LaZrZn$_{2}$Sb$_{2}$ (P$\bar{3}$m1) by HSE → near-Fermi-level density of states (DOS, window half-width ≈ 0.2 eV) 0.547 states/eV per atom
HfTaV$_{4}$ (F$\bar{4}$3m) by HSE → near-Fermi-level density of states (DOS, window half-width ≈ 0.2 eV) 1.622 states/eV per atom
MoFe$_{3}$Si$_{2}$ (P4/mmm), uniaxial strain ∥ [001]: -0.8% by MS-B86bl → near-Fermi-level density of states (DOS, window half-width ≈ 0.2 eV) 0.411 states/eV per atom, total energy per atom referenced to zero strain 0.809 meV per atom, uniaxial stress σ (positive in tension) -2.924 GPa
Ti$_{3}$Nb$_{2}$Zn (Cmmm) by HSE → near-Fermi-level density of states (DOS, window half-width ≈ 0.2 eV) 0.985 states/eV per atom